Calculated properties

scalar-relativistic CCSD(T) gives an isolated pair of neutral Si and Rb atoms (lowest electronic state found, head-on collision, by centre-of-mass energy) (remark: not checked against measurements) a distance of closest approach at 1000 eV of 0.512 angstrom and a distance of closest approach at 3000 eV of 0.3349 angstrom.
scalar-relativistic Hartree-Fock gives a pair of neutral Be and Ga atoms in vacuum (lowest electronic state found, head-on collision, by centre-of-mass energy) (remark: not checked against measurements) a distance of closest approach at 1000 eV of 0.3023 angstrom and a distance of closest approach at 3000 eV of 0.1835 angstrom.
scalar-relativistic MP2 predicts that an isolated pair of neutral H and Ne atoms (lowest electronic state found, head-on collision, by centre-of-mass energy) (remark: not checked against measurements) has a distance of closest approach at 1000 eV of 0.0887 angstrom.
scalar-relativistic CCSD(T) predicts that an isolated pair of neutral B and N atoms (lowest electronic state found, head-on collision, by centre-of-mass energy) (remark: not checked against measurements) has a distance of closest approach at 1 eV of 0.988 angstrom, a distance of closest approach at 3 eV of 0.950 angstrom, a distance of closest approach at 10 eV of 0.861 angstrom, a distance of closest approach at 30 eV of 0.727 angstrom, a distance of closest approach at 100 eV of 0.522 angstrom and a distance of closest approach at 300 eV of 0.3313 angstrom.
scalar-relativistic r²SCAN gives a pair of neutral F and Sn atoms in vacuum (lowest electronic state found, head-on collision, by centre-of-mass energy) (remark: not checked against measurements) a distance of closest approach at 1 eV of 1.470 angstrom, a distance of closest approach at 3 eV of 1.425 angstrom, a distance of closest approach at 10 eV of 1.319 angstrom, a distance of closest approach at 30 eV of 1.163 angstrom, a distance of closest approach at 100 eV of 0.934 angstrom and a distance of closest approach at 300 eV of 0.699 angstrom.
scalar-relativistic PBE0 gives a pair of neutral Rh and Ir atoms in vacuum (lowest electronic state found, head-on collision, by centre-of-mass energy) (remark: not checked against measurements) a distance of closest approach at 300 eV of 0.959 angstrom, a distance of closest approach at 1000 eV of 0.732 angstrom and a distance of closest approach at 3000 eV of 0.538 angstrom.
scalar-relativistic CCSD(T) predicts that an isolated pair of neutral Cd and Ta atoms (lowest electronic state found, head-on collision, by centre-of-mass energy) (remark: not checked against measurements; lacks spin-orbit coupling, which matters here) has a distance of closest approach at 1 eV of 2.351 angstrom, a distance of closest approach at 3 eV of 2.118 angstrom, a distance of closest approach at 10 eV of 1.806 angstrom, a distance of closest approach at 30 eV of 1.514 angstrom and a distance of closest approach at 100 eV of 1.215 angstrom.
scalar-relativistic MP2 predicts that a pair of neutral O and F atoms in vacuum (lowest electronic state found, head-on collision, by centre-of-mass energy) (remark: not checked against measurements) has a distance of closest approach at 3000 eV of 0.1465 angstrom.
scalar-relativistic LDA gives a pair of neutral H and Au atoms in vacuum (lowest electronic state found, head-on collision, by centre-of-mass energy) (remark: not checked against measurements) a distance of closest approach at 1000 eV of 0.2261 angstrom and a distance of closest approach at 3000 eV of 0.1319 angstrom.
scalar-relativistic PBE0 gives a pair of neutral Al and Mn atoms in vacuum (lowest electronic state found, head-on collision, by centre-of-mass energy) (remark: not checked against measurements) a distance of closest approach at 1000 eV of 0.435 angstrom and a distance of closest approach at 3000 eV of 0.2866 angstrom.
scalar-relativistic ωB97M-V gives a pair of neutral C and Bi atoms in vacuum (lowest electronic state found, head-on collision, by centre-of-mass energy) (remark: not checked against measurements) a distance of closest approach at 300 eV of 0.685 angstrom, a distance of closest approach at 1000 eV of 0.4688 angstrom and a distance of closest approach at 3000 eV of 0.3095 angstrom.
scalar-relativistic ωB97M-V predicts that a pair of neutral Kr and Cd atoms in vacuum (lowest electronic state found, head-on collision, by centre-of-mass energy) (remark: not checked against measurements) has a distance of closest approach at 1000 eV of 0.671 angstrom and a distance of closest approach at 3000 eV of 0.4734 angstrom.
scalar-relativistic MP2 predicts that a pair of neutral Si and Lu atoms in vacuum (lowest electronic state found, head-on collision, by centre-of-mass energy) (remark: not checked against measurements) has a distance of closest approach at 1000 eV of 0.556 angstrom.
scalar-relativistic MP2 predicts that a pair of neutral Ir and Hg atoms in vacuum (lowest electronic state found, head-on collision, by centre-of-mass energy) (remark: not checked against measurements) has a distance of closest approach at 300 eV of 1.035 angstrom.
scalar-relativistic r²SCAN gives a pair of neutral Ti and Bi atoms in vacuum (lowest electronic state found, head-on collision, by centre-of-mass energy) (remark: not checked against measurements; r2SCAN's free Ti atom has a configuration that isn't the lowest in CCSD(T); lacks spin-orbit coupling, which matters here) a distance of closest approach at 1 eV of 2.058 angstrom, a distance of closest approach at 3 eV of 1.943 angstrom, a distance of closest approach at 10 eV of 1.728 angstrom, a distance of closest approach at 30 eV of 1.479 angstrom and a distance of closest approach at 100 eV of 1.177 angstrom.
scalar-relativistic r²SCAN gives a pair of neutral Se and Hf atoms in vacuum (lowest electronic state found, head-on collision, by centre-of-mass energy) (remark: not checked against measurements) a distance of closest approach at 1000 eV of 0.670 angstrom and a distance of closest approach at 3000 eV of 0.4943 angstrom.
scalar-relativistic LDA predicts that a pair of neutral Tc and Cd atoms in vacuum (lowest electronic state found, head-on collision, by centre-of-mass energy) (remark: not checked against measurements) has a distance of closest approach at 1000 eV of 0.697 angstrom and a distance of closest approach at 3000 eV of 0.4975 angstrom.
scalar-relativistic PBE0 gives a pair of neutral Ar and Hg atoms in vacuum (lowest electronic state found, head-on collision, by centre-of-mass energy) (remark: not checked against measurements) a distance of closest approach at 1 eV of 2.489 angstrom, a distance of closest approach at 3 eV of 2.130 angstrom, a distance of closest approach at 10 eV of 1.752 angstrom, a distance of closest approach at 30 eV of 1.437 angstrom, a distance of closest approach at 100 eV of 1.119 angstrom and a distance of closest approach at 300 eV of 0.863 angstrom.
scalar-relativistic r²SCAN gives a pair of neutral Ne and Mn atoms in vacuum (lowest electronic state found, head-on collision, by centre-of-mass energy) (remark: not checked against measurements) a distance of closest approach at 1000 eV of 0.403 angstrom and a distance of closest approach at 3000 eV of 0.2541 angstrom.
scalar-relativistic MP2 gives an isolated pair of neutral Mn and Cs atoms (lowest electronic state found, head-on collision, by centre-of-mass energy) (remark: not checked against measurements) a distance of closest approach at 1 eV of 2.861 angstrom, a distance of closest approach at 100 eV of 1.112 angstrom, a distance of closest approach at 300 eV of 0.869 angstrom, a distance of closest approach at 1000 eV of 0.621 angstrom and a distance of closest approach at 3000 eV of 0.4452 angstrom.
scalar-relativistic Hartree-Fock predicts that a pair of neutral Li and O atoms in vacuum (lowest electronic state found, head-on collision, by centre-of-mass energy) (remark: not checked against measurements) has a distance of closest approach at 1 eV of 1.178 angstrom, a distance of closest approach at 3 eV of 1.087 angstrom, a distance of closest approach at 10 eV of 0.921 angstrom, a distance of closest approach at 30 eV of 0.689 angstrom, a distance of closest approach at 100 eV of 0.4336 angstrom and a distance of closest approach at 300 eV of 0.2833 angstrom.
scalar-relativistic r²SCAN predicts that a pair of neutral Na and Re atoms in vacuum (lowest electronic state found, head-on collision, by centre-of-mass energy) (remark: not checked against measurements) has a distance of closest approach at 300 eV of 0.745 angstrom, a distance of closest approach at 1000 eV of 0.530 angstrom and a distance of closest approach at 3000 eV of 0.3641 angstrom.
scalar-relativistic CCSD(T) gives a pair of neutral Be and Ir atoms in vacuum (lowest electronic state found, head-on collision, by centre-of-mass energy) (remark: not checked against measurements) a distance of closest approach at 300 eV of 0.583 angstrom, a distance of closest approach at 1000 eV of 0.3911 angstrom and a distance of closest approach at 3000 eV of 0.2505 angstrom.
scalar-relativistic ωB97M-V gives a pair of neutral S and Lu atoms in vacuum (lowest electronic state found, head-on collision, by centre-of-mass energy) (remark: not checked against measurements) a distance of closest approach at 1 eV of 1.723 angstrom, a distance of closest approach at 3 eV of 1.667 angstrom, a distance of closest approach at 10 eV of 1.529 angstrom, a distance of closest approach at 30 eV of 1.315 angstrom, a distance of closest approach at 100 eV of 1.044 angstrom and a distance of closest approach at 300 eV of 0.807 angstrom.